tetragonal NaAgTlAlS4 [I-4, tetragonal] | PET-OMat-S (machine-learned potential) | mean atomic volume 25.0 Å³ per atom
tetragonal ordered HgS0.4Te0.6 [I-4m2, tetragonal], +1.12% shear strain between [001] and [110] | HSE06 hybrid DFT | calculated Eg 0.00 eV
In3Ga2BSb6 [P3m1], +2% biaxial strain in the (11-20) plane, other dimensions held | DFT (PBEsol) | energy difference ΔE with respect to the unstrained lattice 7.345 meV/atom | direction-averaged in-plane stress σip (positive for tension) 2.213 GPa
LaPt2Pb2 [P4/nmm] | PET-OMAD-S (machine-learned potential) (remark: without LO-TO splitting) | top zone-centre optical mode 162 1/cm
cubic BeHg3S4 [P-43m, cubic], at 1 GPa | r2SCAN meta-GGA | optical absorption threshold at 10 per micron 2.375 eV | reflectivity at 589 nm 26.23 % | refractive index n (λ = 589 nm) 3.055 | optical constant k at λ = 589 nm 0.348 | refractive index n (λ = 193 nm) 2.311 | optical constant k at λ = 193 nm 1.506
VPt5Ag2 [I4/mmm] | DFT (PBEsol) (remark: without LO-TO splitting) | top zone-centre optical mode 208 1/cm
Sc5PdIn4 [P4/mmm] | PET-OMAD-S (machine-learned potential) | bulk elastic modulus 74 GPa
tetragonal UAsSe [P4/nmm, tetragonal] | DFT (PBEsol) | bulk elastic modulus 99 GPa; vs lab value: bulk modulus 99 GPa
rhombohedral Ta5Cr2 [R-3m, rhombohedral], on the lattice of Ta5Mo2 | EV93 | electronic density of states near the Fermi level (within about 0.2 eV) 1.109 states/eV per atom
orthorhombic Cd4Sn3S7 [Imm2, orthorhombic], on the lattice of Pb4Sn3S7 | HSE06 hybrid DFT (remark: doubtful: a control may not isolate what it is meant to, or may not be quite as described) | calculated Eg 0.76 eV
Cs2FeBrF6 [I4/mmm], no spin | DFT (PBEsol) | ΔE relative to the FM-initialized calculation 1286 meV per Fe atom
Ta2ZrTiSi4 [Pm] | WC | calculated Eg 0.00 eV
tetragonal ordered Cs0.5Rb0.5Br0.5I0.5 [P4/mmm, tetragonal], -2% uniaxial strain along [100] | DFT (PBEsol) | unit-cell parameter c 7.205 angstrom | crystallographic density Dx 3.657 g/cm^3 | average nearest-neighbour interatomic distance 3.602 angstrom | shortest center-to-vertex distance in the Cs coordination polyhedron 3.602 angstrom | longest Cs–X distance (X = first-shell neighbor) 3.662 angstrom | mean ε_trans 0.734 %
ReO3-type FeF3 [Pm-3m, cubic], spins up-down-up-down | DFT (PBEsol) | average nearest-neighbour interatomic distance 1.925 angstrom
monoclinic CrBi4Te7 [C2/m, monoclinic], +1.6% biaxial strain in the (010) plane | CHGNet 0.3.0 (machine-learned potential) | mean atomic volume 33.4 Å³ per atom
tetragonal Fe3CoMnNi [P4mm, tetragonal], +1.6% biaxial strain in the (001) plane | MEAM (force field) | energy difference ΔE with respect to the unstrained lattice 2.577 meV/atom | direction-averaged in-plane stress σip (positive for tension) 2.252 GPa
tetragonal CoPtPdCu [P4mm, tetragonal], spins 120° spiral | DFT (PBEsol) (remark: doubtful) | energy relative to the state initialized with parallel spins 219.7 meV per Co atom
monoclinic NiAg2Sn4 [C2/m, monoclinic] | PET-OMat-S (machine-learned potential) | bulk elastic modulus 66 GPa
orthorhombic Ru3CoPt2Ni2 [Pmmm, orthorhombic] | DFT (PBEsol) | heat of formation 0.08 eV/atom
orthorhombic Zr4FeN2 [Cmcm, orthorhombic], no spin | HSEsol | calculated Eg 0.00 eV
tetragonal CO2 [P42/mnm, tetragonal], at 2 GPa | HSE06+D3 | lattice parameter a 4.091 angstrom | unit-cell parameter c 4.611 angstrom | crystallographic density Dx 1.894 g/cm^3 | average nearest-neighbour interatomic distance 1.161 angstrom | shortest center-to-vertex distance in the C coordination polyhedron 1.161 angstrom | longest C–X distance (X = first-shell neighbor) 1.161 angstrom; vs lab value: CO2 (solid, Pa-3) at ambient pressure: density 1.6 g/cm³
trigonal Mn3Fe2Pd [P3m1, trigonal], on the lattice of Mn3Fe2Ni | r2SCAN meta-GGA (remark: doubtful: a control may not isolate what it is meant to, or may not be quite as described) | electronic density of states near the Fermi level (within about 0.2 eV) 0.797 states/eV per atom | near-EF spin polarization -57.85 % | polycrystalline shear modulus in the Voigt-Reuss-Hill approximation 64.68 GPa | aggregate Young's modulus Y (VRH) 172.5 GPa | elastic constant C11 290.2 GPa | elastic constant C12 112.6 GPa
Hf3Pt2NiGe3 [P3m1] | DFT (PBEsol) | elastic constant C13 105.2 GPa | elastic constant C33 274.2 GPa | elastic constant C44 66.56 GPa | polycrystalline Poisson's ratio ν (Hill average) 0.309 | longitudinal wave velocity of the polycrystalline aggregate 4.551 km s⁻¹ | shear sound speed (polycrystalline) 2.392 km s⁻¹
monoclinic Pb3S2Te [C2/m, monoclinic], C2/m order | r2SCAN meta-GGA | energy relative to the ordered C2/c structure -8.862 meV/atom